formula & symmetry & case & method & remark & result \\
\hline
SiH3Cl* → SiH3* + Cl* on Co/Si-terminated CoSi(100) with 8.5 Cl/nm² preadsorbed & - & 1.17 nm² of surface per periodic cell & optB88-vdW//rev-vdW-DF2 & not checked against measurements; the surface itself rearranges; an adsorbed state may be short-lived; the layer rearranges into a higher form than its reference, and a lower one may exist & reaction energy (each species adsorbed separately) 1.59 eV \\
restructured form of amorphous Al2O3 with F & - & recoil ejection of O from the surface, 10.96 eV O recoil perpendicular to and away from the surface, site 2.28 Å below the outermost atom, 2 O–Al surface bonds, cell area 1.11 nm², 0 K, one run & r2SCAN molecular dynamics & a learned potential made the glass & greatest force pulling the O back 6.59 eV/Å; rise of the O at the greatest force 0.98 Å; angle of its flight from the normal (as the O comes clear) 47 degrees; kinetic energy of its lateral motion (as the O comes clear) 0.24 eV; kinetic energy of the slab (as the O comes clear) 0.68 eV; largest displacement in the slab (as the O comes clear) 0.35 Å \\
loss of the CH3N(CH3)CH2C(CH3)O ligand from adsorbed Cu(CH3N(CH3)CH2C(CH3)O), leaving Cu* and CH3N(CH3)CH2C(CH3)O* on Al/Cu-terminated θ-CuAl2(101) & - & - & harmonic transition-state theory on r2SCAN+rVV10//rev-vdW-DF2 & the same calculation in rev-vdW-DF2 missed its lab check on barriers; the saddle has no imaginary mode on a rigid slab; the barrier may be too low, as DFT didn't follow the whole path; an earlier saddle may be higher & log10 of the forward rate constant in s⁻¹ (200 °C) 7.4; log10 of the forward rate constant in s⁻¹ (300 °C) 8.3; log10 of the forward rate constant in s⁻¹ (400 °C) 8.9; log10 of the backward rate constant in s⁻¹ (300 °C, per site at unit coverages) 5.1 \\
gas-phase ligand-exchange TS for NbF5 + GeH4 → NbHF4 + GeH3F & - & on the singlet surface & ωB97X-D3(BJ) & - & Nb-F distance (breaking bond) 2.07 Å; Nb-F Mayer bond order (breaking bond) 0.44; Ge-H distance (breaking bond) 1.83 Å; Ge-H Mayer bond order (breaking bond) 0.33; Nb-H distance (forming bond) 1.86 Å; Nb-H Mayer bond order (forming bond) 0.61 \\
quartz (silica) & P3_221 & nearest-neighbor F_{O}–Va_{O} pair, spin state with total moment 1 μB for defect charge +2 and 0 μB for defect charge +1, metastable form of the defect at charge +2 & HSE06 hybrid DFT & one charge is never the lowest (negative U); the pair isn't bound at some charges; from an extrapolated curve; such values missed their lab check & relaxation energy (charge +2, from the geometry of charge +1) 1.88 eV; Huang Rhys factor (charge +2, from the geometry of charge +1) 65 \\
orthorhombic titanium monosilicide (TiSi) & Pnma & Mn_{i} migration, a > c > b & optB86b-vdW on r2SCAN geometries & - & magnetic moment of Mn (at the transition state) 0 μB \\
initially clean monoclinic WO3(001) with 2.8 × 10¹⁴ O atoms per cm² replaced, each by 2 Br atoms & - & simulation cell with a 1.08 nm² cross-section parallel to the surface & RPBE//r2SCAN+rVV10 & - & shift of the vacuum level from the unmodified surface (against the potential deep in the slab) 0.05 eV \\
CoAl(110)/Pca2_1-Hf0.5Zr0.5O2(001)/CoAl(110) heterostructure under short-circuit boundary conditions & - & single-domain ordered-alloy film of 8 cation layers, abrupt interfaces, CsCl-type CoAl coherently strained to the film, cubic fluorite as the polarization reference & RPBE on r2SCAN+rVV10 geometries & the same calculation in r2SCAN+rVV10 missed its lab check; the electrode is strained by up to 6.9%; sensitive to spin; includes any change in the interface's bonding & change in the electron barrier on polarization switching (pointing away from the electrode minus toward it) -1.12 eV \\
antipolar orthorhombic HfO2 (space group Pbca) in which lanthanum and silicon substitute for 12.5% and 6.25% of the cations, respectively, and 3.12% of the oxygen sites are left empty to compensate & - & fully relaxed, single Hf26La4Si2O62 SQS & r2SCAN+rVV10 & - & mean Bader charge of La 2.16 e; mean Bader charge of Hf 2.72 e; mean Bader charge of Si 3.30 e; mean Bader charge of O -1.39 e \\
aqueous [Hf(C2H3O2)2(OH)4]²⁻ & - & distorted pentagonal bipyramidal, singlet, ligand bound by 3 carboxyl O; ligand, in any protonation state: acetate & ωB97M-V/SMD//B3LYP-D4 with no outer waters & - & lowest Wiberg bond order from Hf to the ligand's carboxyl O 0.26; highest Wiberg bond order from Hf to the ligand's carboxyl O 0.42; lowest Wiberg bond order from Hf to hydroxide 0.68; highest Wiberg bond order from Hf to hydroxide 0.71 \\
cassiterite (tin dioxide) & - & nearest-neighbor N_{O}–Ta_{Sn} pair, charge 0, Cs symmetry, local vibrational mode: the only one & r2SCAN meta-GGA & its lab check passed, but had no case like this & harmonic wavenumber 904 cm-1; harmonic wavenumber (¹⁵N in place of ¹⁴N at the defect's N) 880 cm-1; harmonic wavenumber (¹⁸O in place of ¹⁶O at a nearby O) 901 cm-1 \\
rutile germanium dioxide & - & Pd_{Ge} & DD-RSH-CAM & a charge may not be stable; a further charge may be stable & highest stable charge 0.00 e \\
La2O3(0001) (hexagonal phase, clean surface) & - & surface O atom (bonded to 4 La; 0.8 Å below the adsorbate-free surface's top heavy atom) beside intact adsorbed HfCl4, adsorption density 0.83 nm⁻² & r2SCAN ΔSCF on r2SCAN+rVV10 geometries & its lab check passed, but had no case like this; the substrate's O line converged slowly; a little less sure, as it converged slowly & core-level O 1s binding-energy shift (relative to the substrate's own line) -0.09 eV; final-state (screening) part of the O 1s shift (relative to the substrate's own line) 0.14 eV \\
bare TiN(100) & - & surface N atom (bonded to 5 Ti, and to Ti of the adsorbate; level with the adsorbate-free surface's top heavy atom) beside intact adsorbed TiF4, coverage 0.86 per nm² & RPBE ΔSCF on r2SCAN+rVV10 geometries & its lab check passed, but had no case like this & core-level N 1s binding energy (from the Fermi level, calibrated to one measured line) 397.63 eV; core-level N 1s binding-energy shift (relative to the substrate's own line) 0.41 eV \\
aqueous [ReO3(C2HO4)(H2O)2] complex & - & distorted octahedral, singlet, ligand bound by 1 carboxyl O, protonated at carboxyl O; ligand, in any protonation state: oxalate & B3LYP-D4/C-PCM with no outer waters & - & highest harmonic wavenumber 3785 cm-1 \\
amorphous In-Zn mixed oxide with a molar In-to-Zn ratio of 1:5 & - & Zn atom (bonded to 4 O; 2.10 Å from the defect) at an O vacancy holding one H (charge +1; as H on metal; the missing O was bonded to 4 Zn; nearest metals Zn at 1.9 Å, Zn at 2.0 Å, Zn at 2.1 Å, Zn at 2.1 Å and Zn at 3.5 Å) & LAK on r2SCAN geometries & such values missed their lab check; a learned potential made the glass & quadrupole coupling C_Q of ⁶⁷Zn 19.9 MHz \\
amorphous In-Zn mixed oxide with a molar In-to-Zn ratio of 5:1 & - & O atom (neighbours Zn at 2.04 Å (which has 4 O), In at 2.07 Å (5 O), In at 2.16 Å (6 O), In at 2.52 Å (6 O); 2.38 Å from the defect) at an O vacancy (charge +2; the missing O was bonded to 4 In; nearest metals In at 2.4 Å, In at 2.4 Å, In at 2.5 Å, In at 2.6 Å and Zn at 3.7 Å) & LAK with a full core hole on r2SCAN geometries & such values missed their lab check; a learned potential made the glass & shift of the onset of the O K-edge absorption (relative to the same atom without the defect) -0.60 eV; shift of the centroid of the O K-edge absorption (relative to the same atom without the defect) -0.17 eV \\
Sc,Mo-codoped polar orthorhombic Hf0.5Zr0.5O2 (Pca2₁) with 12.5% Sc and 6.25% Mo on the cation sites & - & no applied stress, one quasirandom Hf13Zr13Sc4Mo2O64 supercell, single-domain homogeneous reversal, Pbcm-mediated, O crossing from one side of the cation planes to the other & r2SCAN+rVV10 & - & volume per cation site (at the transition state) 32.43 Å³; theoretical band gap (at the transition state) 1.54 eV \\
gaseous MoO2(OiPr) & - & name: isopropoxodioxomolybdenum & binary-encounter-Bethe (BEB) theory on G0W0 levels//ωB97X-D3(BJ) & not checked against measurements & peak total electron-impact ionization cross section 17.8 Å²; electron energy at the peak of the ionization cross section 84 eV \\
In-Ga-Zn oxide (amorphous, 3:2:1 metal atomic ratio) & - & O atom (bonded to 2 In and 2 Ga; 2.51 Å from the defect) at an O vacancy holding one H (charge -1; as H on metal; the missing O was bonded to 2 In and 1 Ga; nearest metals Ga at 1.9 Å, In at 2.3 Å, In at 2.3 Å, In at 3.3 Å and In at 3.5 Å) & r2SCAN meta-GGA & not checked against measurements; a learned potential made the glass; it may ionize in a larger cell; metals trap two of the electrons, and in HSE06 such forms are almost never as stable as charge +1; without the cell's charged background, about 0.2 eV higher per unit of positive charge; with the core hole its sign may differ & initial-state O 1s binding-energy shift (relative to its element's mean in the defect-free film) -0.13 eV; initial-state O 1s binding-energy shift (relative to the same atom without the defect) 0.06 eV \\
amorphous solid Ti60C15N25 & - & quenched from the melt, no thermal motion & r2SCAN + Kubo-Greenwood on PBEsol geometries & this method missed its lab check on glasses; some light atoms bonded to each other; not fully relaxed; a learned potential made the glass & residual resistivity 234 μΩ cm \\
cluster of 4 Mg atoms on a MoSe2 monolayer & - & not reacted with the substrate & DFT (PBEsol) & the same calculation in r2SCAN+rVV10 missed its lab check; a larger cell may hold a lower, longer shape & energy of the heaped or upright form less the flat-lying form 0.14 eV \\
gas-phase ligand-exchange reaction MoH2(O)Cl2 + SiH4 → MoH3(O)Cl + SiH3Cl & - & - & PW6B95-D3(BJ)//ωB97X-D3(BJ) & not checked against measurements & reaction enthalpy at 298 K 5.3 kJ/mol \\
aqueous-phase scission of the tin–oxygen bond in SnF3-OSn(OH)3 (a molecular model for SnO2) by H3PO4 & - & 1 M etchant, 3 extra explicit solvent waters, competing path to the lowest found, bond from metal to incoming group forms first & ωB97M-V/C-PCM//B3LYP-D4 & this method missed its lab check; rough, as a constrained structure stands in for a saddle; the metal has fewer neighbors than in many solids, so may react far more easily than its film; the metal may hold too few waters; ωB97M-V's barriers on metals are below measured ones; forms with a further bridge, which can be much lower, were left out & Gibbs energy barrier at 25 °C (largest rise from the reactants or any minimum reached first) 74.8 kJ/mol \\